Calculated properties

| crystal | case | method | result |
|---|---|---|---|
| free pair of neutral helium and osmium atoms | energetically lowest electronic state obtained | scalar-relativistic r²SCAN | energy of the next electron configuration found above the lowest (0.1 Å apart) 0.77 eV; energy of the next electron configuration found above the lowest (0.125 Å apart) 0.15 eV; energy of the next electron configuration found above the lowest (0.15 Å apart) 0.97 eV; energy of the next electron configuration found above the lowest (0.2 Å apart) 0.82 eV; energy of the next electron configuration found above the lowest (0.25 Å apart) 0.16 eV; energy of the next electron configuration found above the lowest (0.3 Å apart) 0.30 eV |
| an isolated pair of neutral Al and Co atoms | lowest electronic state found | scalar-relativistic r²SCAN | energy of the next electron configuration found above the lowest (1.1 Å apart) 0.56 eV; energy of the next electron configuration found above the lowest (1.2 Å apart) 0.64 eV; energy of the next electron configuration found above the lowest (1.3 Å apart) 0.04 eV; energy of the next electron configuration found above the lowest (1.4 Å apart) 0.56 eV; energy of the next electron configuration found above the lowest (1.5 Å apart) 0.99 eV; energy of the next electron configuration found above the lowest (2 Å apart) 0.42 eV |
| an isolated pair of neutral Cu and Hg atoms | lowest electronic state found | scalar-relativistic r²SCAN | energy of the next electron configuration found above the lowest (1.2 Å apart) 0.33 eV; energy of the next electron configuration found above the lowest (1.3 Å apart) 0.28 eV; energy of the next electron configuration found above the lowest (1.4 Å apart) 0.71 eV |
| free pair of neutral sodium and mercury atoms | energetically lowest electronic state obtained | scalar-relativistic r²SCAN | energy of the next electron configuration found above the lowest (0.25 Å apart) 0.49 eV; energy of the next electron configuration found above the lowest (0.3 Å apart) 0.47 eV; energy of the next electron configuration found above the lowest (0.35 Å apart) 0.38 eV; energy of the next electron configuration found above the lowest (0.4 Å apart) 0.84 eV; energy of the next electron configuration found above the lowest (0.7 Å apart) 0.26 eV; energy of the next electron configuration found above the lowest (0.8 Å apart) 0.21 eV |
| free pair of neutral calcium and silver atoms | energetically lowest electronic state obtained | scalar-relativistic r²SCAN | energy of the next electron configuration found above the lowest (0.45 Å apart) 0.46 eV; energy of the next electron configuration found above the lowest (0.5 Å apart) 0.67 eV; energy of the next electron configuration found above the lowest (0.6 Å apart) 0.04 eV; energy of the next electron configuration found above the lowest (1.2 Å apart) 0.75 eV; energy of the next electron configuration found above the lowest (1.3 Å apart) 0.48 eV; energy of the next electron configuration found above the lowest (1.4 Å apart) 0.23 eV |
| free pair of neutral molybdenum and rhenium atoms | energetically lowest electronic state obtained | scalar-relativistic r²SCAN | energy of the next electron configuration found above the lowest (1.5 Å apart) 0.53 eV; energy of the next electron configuration found above the lowest (1.6 Å apart) 0.34 eV; energy of the next electron configuration found above the lowest (1.8 Å apart) 0.15 eV; energy of the next electron configuration found above the lowest (2 Å apart) 0.24 eV |
| free pair of neutral fluorine and cobalt atoms | energetically lowest electronic state obtained | scalar-relativistic r²SCAN | energy of the next electron configuration found above the lowest (1.4 Å apart) 0.04 eV; energy of the next electron configuration found above the lowest (1.5 Å apart) 0.13 eV |
| an isolated pair of neutral Hf and Ir atoms | lowest electronic state found | scalar-relativistic r²SCAN | energy of the next electron configuration found above the lowest (0.45 Å apart) 0.59 eV; energy of the next electron configuration found above the lowest (0.5 Å apart) 0.11 eV; energy of the next electron configuration found above the lowest (0.6 Å apart) 0.75 eV; energy of the next electron configuration found above the lowest (0.7 Å apart) 0.80 eV; energy of the next electron configuration found above the lowest (0.8 Å apart) 0.65 eV; energy of the next electron configuration found above the lowest (0.9 Å apart) 0.15 eV |
| an isolated pair of neutral Pd and Lu atoms | lowest electronic state found | scalar-relativistic r²SCAN | energy of the next electron configuration found above the lowest (0.4 Å apart) 0.57 eV; energy of the next electron configuration found above the lowest (0.45 Å apart) 0.29 eV; energy of the next electron configuration found above the lowest (0.5 Å apart) 0.21 eV; energy of the next electron configuration found above the lowest (0.6 Å apart) 0.57 eV; energy of the next electron configuration found above the lowest (0.7 Å apart) 0.70 eV; energy of the next electron configuration found above the lowest (0.8 Å apart) 0.45 eV |
| free pair of neutral strontium and thallium atoms | energetically lowest electronic state obtained | scalar-relativistic r²SCAN | energy of the next electron configuration found above the lowest (1 Å apart) 0.73 eV; energy of the next electron configuration found above the lowest (1.1 Å apart) 0.67 eV; energy of the next electron configuration found above the lowest (1.2 Å apart) 0.53 eV; energy of the next electron configuration found above the lowest (1.3 Å apart) 0.34 eV; energy of the next electron configuration found above the lowest (1.4 Å apart) 0.15 eV; energy of the next electron configuration found above the lowest (1.5 Å apart) 0.02 eV |
| free pair of neutral sodium and phosphorus atoms | energetically lowest electronic state obtained | scalar-relativistic r²SCAN | energy of the next electron configuration found above the lowest (0.15 Å apart) 0.30 eV; energy of the next electron configuration found above the lowest (0.2 Å apart) 0.23 eV; energy of the next electron configuration found above the lowest (0.25 Å apart) 0.18 eV; energy of the next electron configuration found above the lowest (0.3 Å apart) 0.11 eV; energy of the next electron configuration found above the lowest (0.35 Å apart) 0.42 eV; energy of the next electron configuration found above the lowest (0.7 Å apart) 0.84 eV |
| free pair of neutral iodine and tungsten atoms | energetically lowest electronic state obtained | scalar-relativistic r²SCAN | energy of the next electron configuration found above the lowest (2 Å apart) 0.48 eV; energy of the next electron configuration found above the lowest (2.2 Å apart) 0.85 eV |
| free pair of neutral fluorine and iridium atoms | energetically lowest electronic state obtained | scalar-relativistic r²SCAN | energy of the next electron configuration found above the lowest (0.3 Å apart) 0.52 eV; energy of the next electron configuration found above the lowest (0.35 Å apart) 0.16 eV; energy of the next electron configuration found above the lowest (0.4 Å apart) 0.17 eV; energy of the next electron configuration found above the lowest (0.45 Å apart) 0.10 eV; energy of the next electron configuration found above the lowest (0.5 Å apart) 0.24 eV; energy of the next electron configuration found above the lowest (0.8 Å apart) 0.91 eV |
| an isolated pair of neutral Co and Rb atoms | lowest electronic state found | scalar-relativistic r²SCAN | energy of the next electron configuration found above the lowest (1.6 Å apart) 0.05 eV; energy of the next electron configuration found above the lowest (1.8 Å apart) 0.84 eV; energy of the next electron configuration found above the lowest (2 Å apart) 0.67 eV; energy of the next electron configuration found above the lowest (2.2 Å apart) 0.33 eV; energy of the next electron configuration found above the lowest (2.4 Å apart) 0.19 eV |
| free pair of neutral zirconium and antimony atoms | energetically lowest electronic state obtained | scalar-relativistic r²SCAN | energy of the next electron configuration found above the lowest (0.8 Å apart) 0.89 eV; energy of the next electron configuration found above the lowest (1.1 Å apart) 0.76 eV; energy of the next electron configuration found above the lowest (1.3 Å apart) 0.90 eV; energy of the next electron configuration found above the lowest (1.5 Å apart) 0.78 eV; energy of the next electron configuration found above the lowest (1.6 Å apart) 0.05 eV; energy of the next electron configuration found above the lowest (1.8 Å apart) 0.20 eV |
| an isolated pair of neutral K atoms | lowest electronic state found | scalar-relativistic r²SCAN | energy of the next electron configuration found above the lowest (0.7 Å apart) 0.31 eV; energy of the next electron configuration found above the lowest (0.8 Å apart) 0.78 eV; energy of the next electron configuration found above the lowest (0.9 Å apart) 0.35 eV; energy of the next electron configuration found above the lowest (1 Å apart) 0.10 eV; energy of the next electron configuration found above the lowest (1.1 Å apart) 0.13 eV; energy of the next electron configuration found above the lowest (2.2 Å apart) 0.90 eV |